First-principles data

Crystal; Space group; Method; Magnetic moment per atom [μB/atom]
alpha-cristobalite silica; -; r²SCAN; 0.00
Li2CdAl; F-43m, cubic; r²SCAN; 0.00
Ca3SnTe4; Cmcm; r2SCAN+rVV10; 0.00
CaThV2O8; I-4, tetragonal; r2SCAN+U; 0.00
Nb2CoB2; Immm, orthorhombic; r²SCAN; 0.00
ordered Ba0.5Sr0.5ZrSe0.5S2.5; Pmc21, orthorhombic; r2SCANh; 0.00
aluminum antimonate; Pbcn, orthorhombic; r²SCAN; 0.00
bismuth selenide; R-3m, rhombohedral; HSE06+D3; 0.00
Al9O12(NO2)F2; P1; r2SCAN+rVV10; 0.00
MgRh2Se4; Fd-3m; r2SCAN+rVV10; 0.00
AgP3; I-42d, tetragonal; r²SCAN; 0.00
NbWGeSi3; P4mm, tetragonal; r²SCAN; 0.00